DFT results

With LAK on r2SCAN geometries, we obtain for an O atom (bonded to 4 In; 2.82 Å from the defect) at an O vacancy holding one H (charge +1; as H on metal; the missing O was bonded to 3 In; nearest metals In at 2.2 Å, In at 2.2 Å, In at 3.0 Å, Zn at 3.2 Å and In at 3.7 Å) in InGaZnO₄ (amorphous, low density, 4.75 g/cm³) (remark: such values missed their lab check; a learned potential made the glass) an oxygen-17 quadrupolar coupling C_Q of 1.96 MHz.

Calculations on an O atom (bonded to 2 In and 1 Ga; 2.69 Å from the defect) at interstitial H (charge -1; as H on metal; nearest metals Ga at 1.6 Å, Ga at 2.1 Å, Zn at 2.9 Å, Ga at 3.2 Å and Ga at 3.2 Å) in amorphous In-Ga-Zn-O (In:Ga:Zn = 2:1:2) with LAK on r2SCAN geometries (remark: such values missed their lab check; a learned potential made the glass; usually not the lowest form at this charge) yield an oxygen-17 quadrupolar coupling C_Q of 5.29 MHz.

Calculations on an O atom (bonded to 4 In; 3.69 Å from the defect) at interstitial H (charge +1; as a hydroxyl; nearest metals In at 2.6 Å, In at 2.6 Å, In at 2.8 Å, In at 2.8 Å and In at 3.5 Å) in amorphous In2O3 with r2SCAN (remark: such values missed their lab check; a learned potential made the glass) yield an oxygen-17 quadrupolar coupling C_Q of 3.32 MHz and a quadrupolar asymmetry parameter η_Q of 0.80.

Calculations on an O atom (neighbours Ga at 1.87 Å (which has 5 O), Zn at 1.97 Å (4 O), In at 2.11 Å (6 O); 3.07 Å from the defect) at an O vacancy (charge 0; the missing O was bonded to 1 In, 1 Ga and 1 Zn; nearest metals In at 1.4 Å, Zn at 1.9 Å, Zn at 2.7 Å, Ga at 3.1 Å and In at 3.4 Å) in amorphous In-Ga-Zn oxide (In:Ga:Zn = 4:2:3) with r2SCAN (remark: such values missed their lab check; a learned potential made the glass) yield an oxygen-17 quadrupolar coupling C_Q of 3.50 MHz and a quadrupolar asymmetry parameter η_Q of 0.49.

Calculations on an O atom (bonded to 3 In and 1 Zn; 2.23 Å from the defect) at an O vacancy holding two H (charge 0; as two H on metals; the missing O was bonded to 3 In and 1 Zn; nearest metals In at 2.1 Å, Zn at 2.3 Å, In at 2.5 Å, In at 2.6 Å and Zn at 3.4 Å) in amorphous In-Ga-Zn-O (In:Ga:Zn = 1:1:2) with HSE06 on r2SCAN geometries (remark: such values missed their lab check; a learned potential made the glass; includes a lasting rearrangement of the glass) yield an oxygen-17 quadrupolar coupling C_Q of 2.46 MHz.

Calculations on an O atom (bonded to 1 In and 3 Zn; 2.44 Å from the defect) at interstitial H (charge -1; as a hydroxyl; nearest metals Zn at 2.4 Å, Zn at 2.4 Å, Zn at 2.6 Å, Zn at 2.8 Å and Zn at 2.9 Å) in amorphous In-Zn oxide (In:Zn = 1:5) with HSE06 on r2SCAN geometries (remark: such values missed their lab check; a learned potential made the glass; it may ionize in a larger cell; metals trap two of the electrons, and in HSE06 such forms are almost never as stable as charge +1; includes a lasting rearrangement of the glass; the sign means little, as η is near 1) yield an oxygen-17 quadrupolar coupling C_Q of -2.55 MHz.

Calculations on an O atom (bonded to 2 In and 1 Zn; 3.42 Å from the defect) at interstitial H (charge +1; as a hydroxyl; nearest metals In at 2.5 Å, Zn at 2.5 Å, Zn at 2.5 Å, Ga at 2.7 Å and Ga at 3.0 Å) in amorphous In-Ga-Zn-O (In:Ga:Zn = 3:1:2) with HSE06 on r2SCAN geometries (remark: such values missed their lab check; a learned potential made the glass) yield an oxygen-17 quadrupolar coupling C_Q of 6.31 MHz.

With r2SCAN, we obtain for an O atom (bonded to 2 In, 1 Ga and 1 Zn; 3.24 Å from the defect) at an O vacancy (charge +2; the missing O was bonded to 3 In and 1 Ga; nearest metals Ga at 2.1 Å, In at 2.5 Å, In at 2.5 Å, In at 2.6 Å and Zn at 2.8 Å) in amorphous In-Ga-Zn-O (In:Ga:Zn = 4:1:1) (remark: such values missed their lab check; a learned potential made the glass; the sign means little, as η is near 1) an oxygen-17 quadrupolar coupling C_Q of -2.44 MHz and a quadrupolar asymmetry parameter η_Q of 0.96.

With LAK on r2SCAN geometries, we obtain for an O atom (bonded to 1 In, 1 Ga and 1 Zn; 2.99 Å from the defect) at an O vacancy holding two H (charge 0; as two H on metals; the missing O was bonded to 1 Ga and 3 Zn; nearest metals Zn at 1.7 Å, Zn at 1.9 Å, Zn at 1.9 Å, Ga at 2.4 Å and In at 3.5 Å) in amorphous In-Ga-Zn-O (In:Ga:Zn = 1:2:1) (remark: such values missed their lab check; a learned potential made the glass; includes a lasting rearrangement of the glass) an oxygen-17 quadrupolar coupling C_Q of 4.47 MHz.

With r2SCAN, we obtain for an O atom (bonded to 1 In, 1 Ga and 1 Zn; 3.33 Å from the defect) at an O vacancy (charge 0; the missing O was bonded to 1 In and 2 Zn; nearest metals Zn at 1.6 Å, Zn at 1.7 Å, In at 1.9 Å, Zn at 3.0 Å and Zn at 3.0 Å) in amorphous In-Ga-Zn-O (In:Ga:Zn = 1:3:6) (remark: such values missed their lab check; a learned potential made the glass) an oxygen-17 quadrupolar coupling C_Q of 5.14 MHz and a quadrupolar asymmetry parameter η_Q of 0.51.

With HSE06 on r2SCAN geometries, we obtain for an O atom (bonded to 2 In and 1 Ga at 1.82 to 2.08 Å) in amorphous In-Ga-Zn-O (In:Ga:Zn = 10:1:1) (pristine structure from quench run 2) (remark: such values missed their lab check; a learned potential made the glass) an oxygen-17 quadrupolar coupling C_Q of 5.19 MHz.

Calculations on an O atom (bonded to 1 In, 2 Ga and 2 Zn at 2.06 to 2.24 Å) in amorphous In-Ga-Zn-O (In:Ga:Zn = 2:2:1) (pristine structure from quench run 3) with LAK on r2SCAN geometries (remark: such values missed their lab check; a learned potential made the glass) yield an oxygen-17 quadrupolar coupling C_Q of 2.30 MHz.

Calculations on an O atom (bonded to 1 Ga and 3 Zn; 2.85 Å from the defect) at interstitial H (charge -1; as a hydroxyl; nearest metals Zn at 2.2 Å, Ga at 2.3 Å, Zn at 2.5 Å, Zn at 2.6 Å and Zn at 2.7 Å) in amorphous Ga-Zn oxide (Ga:Zn = 1:5) with HSE06 on r2SCAN geometries (remark: such values missed their lab check; a learned potential made the glass; metals trap two of the electrons, and in HSE06 such forms are almost never as stable as charge +1; includes a lasting rearrangement of the glass; the sign means little, as η is near 1) yield an oxygen-17 quadrupolar coupling C_Q of 2.94 MHz.

Calculations on an O atom (bonded to 3 Ga; 2.64 Å from the defect) at an O vacancy holding one H (charge -1; as H on metal; the missing O was bonded to 3 Ga; nearest metals Ga at 1.7 Å, Ga at 1.8 Å, Ga at 2.5 Å, Ga at 3.0 Å and Ga at 3.7 Å) in amorphous Ga₂O₃ (a-Ga₂O₃) with r2SCAN (remark: such values missed their lab check; a learned potential made the glass; metals trap two of the electrons, and in HSE06 such forms are almost never as stable as charge +1) yield an oxygen-17 quadrupolar coupling C_Q of 6.87 MHz and a quadrupolar asymmetry parameter η_Q of 0.31.

Calculations on an O atom (bonded to 3 Ga and 1 Zn; 3.05 Å from the defect) at an O vacancy (charge +2; the missing O was bonded to 2 In, 1 Ga and 1 Zn; nearest metals In at 2.1 Å, Ga at 2.2 Å, Zn at 2.5 Å, Zn at 3.6 Å and In at 3.6 Å) in amorphous In-Ga-Zn-O (In:Ga:Zn = 1:3:2) with HSE06 on r2SCAN geometries (remark: such values missed their lab check; a learned potential made the glass) yield an oxygen-17 quadrupolar coupling C_Q of -3.92 MHz.

Calculations on an O atom (bonded to 2 Ga and 1 Zn at 1.86 to 1.93 Å) in amorphous Ga-Zn oxide (Ga:Zn = 1:1) (defect-free, quenched sample 2) with HSE06 on r2SCAN geometries (remark: such values missed their lab check; a learned potential made the glass) yield an oxygen-17 quadrupolar coupling C_Q of 5.04 MHz.